Mo on Ba's site in tetragonal BaTiO3 (P4mm) was studied in DFT-r2SCAN (remark: the perfect host is probably unstable at 0 K; the spin is unsure), where its unpaired electron count at charge +1 equals 3.
Within DFT-r2SCAN, Re on In's site in InAl3As4 (P-43m) (an ordered alloy) (remark: the spin is unsure) is found to have an unpaired electron count at charge +2 of 2, an unpaired electron count at charge +1 of 1, an unpaired electron count at charge 0 of 0.0, an unpaired electron count at charge -1 of 1, a Re local moment for q = +2 (PAW sphere) of 1.53 Bohr magnetons and a Re local moment for q = +1 (PAW sphere) of 0.79 Bohr magnetons.